Calculated properties

CoSi2 in P-3m1, (11-20) surface, 4.2 Å film by PBE → surface energy γ 1.39 J m⁻²
(11-20) CaP₂Zn₂ surface in No. 164, slab thickness = 4.0 Å by PET-OMAD-S (machine-learned potential) → surface energy γ 0.82 J m⁻²
C₂TaTi in No. 166, zirconium on the tantalum site, sublattice concentration 1/7 by PBEsol → substitution energy E_sub -0.14 eV
LiMg₂Pt in No. 225 by PBEsol → DOS within ~0.4 eV of EF 0.342 states/eV per atom
ordered VCoSn₀.₂₅Si₀.₇₅ in No. 215 by mBJ → hole effective mass (harmonic mean over directions) 1.665 m_0
(11-20) ordered InP₀.₅As₀.₅ surface in No. 160, slab thickness = 8.6 Å by r2SCAN → computed lowest direct bandgap 1.302 eV
(11-20) ordered In₀.₅Al₀.₅Sb surface in No. 160, slab thickness = 6.7 Å by PBEsol → ionization potential (IP) 4.79 eV
ordered Ba₀.₅Sr₀.₅ZrO₃ in No. 121 by rigid-ion Morse (force field) → bulk modulus B 158 GPa